| Formula | Symmetry | Functional | Result |
|---|---|---|---|
| HfZn2Ge | P4/mmm | DFT-r2SCAN | Ge 4p PDOS per atom integrated over occupied states 3.3; Ge 4p-band center vs. E_F (occupied states) -4.15 eV |
| Eu2InSbO7 | Imma | DFT-r2SCAN | O 2p PDOS per atom integrated over occupied states 4.9; mean energy of the filled oxygen 2p states measured from the valence band edge -2.54 eV |